Crystal & System & Functional & Remark & Result \\
\hline
InGaZnO4 (amorphous, low density, 5.53 g/cm³) & O atom (bonded to 1 In, 1 Ga and 1 Zn; 2.96 Å from the defect) at an O vacancy holding one H (charge -1; as H on metal; the missing O was bonded to 1 Ga and 2 Zn; nearest metals Zn at 1.8 Å, Zn at 2.5 Å, Ga at 2.7 Å, Zn at 3.4 Å and Ga at 3.8 Å) & LAK on r2SCAN geometries & such values missed their lab check; a learned potential made the glass; metals trap two of the electrons, and in HSE06 such forms are almost never as stable as charge +1 & ¹⁷O NMR quadrupolar coupling parameter C_Q 3.18 MHz \\
methyl-functionalized amorphous SiO2 (model of SiOCH) with 2.8 Si-CH3/nm² and 1.4 OH/nm² & reaction O-H* + Ru(EtCp)2 → O-Ru(EtCp)* + EtCpH (Ru(EtCp)2 = bis(ethylcyclopentadienyl)ruthenium) at a full inhibitor layer of octylphosphonic acid (bound by OctPO3H2 + OH* → PC8H18O3* + H2O; 0.7 per nm²), 1.45 nm² supercell, gas pressure 10 Pa & transition-state theory on ωB97M-V//r2SCAN+rVV10 & not checked against measurements; one patch of a glass that a learned potential made; the slab may have a lower form; with estimated vibrations & log10 of the forward rate constant from the adsorbed state (s⁻¹) at 250 °C -12.7 \\